Crystal; Space group; System; Theory; Result
InAsO4; Cmcm; -; r2SCAN; lowest zone-center optical phonon frequency (negative if imaginary) 92.41 cm⁻¹
CsHF; C2/m; under uniaxial strain of +0.75% in the [100] direction; HSE06+BSE; "lowest direct exciton binding energy 1.323 eV; lowest bright exciton energy 6.008 eV; n(589 nm) with excitonic effects 1.564"
CdGaSbTe; R3m; (0001) in-plane biaxial strain of +1.5%; LDA; "total energy per atom referenced to zero strain 3.915 meV atom⁻¹; avg. in-plane stress (+ = tension) 1.336 GPa"
La2Rh4NiPdB2; I4/mmm; -3% uniaxial strain along [001]; MACE-MPA-0 (machine-learned potential); average volume per atom 15 Å3/atom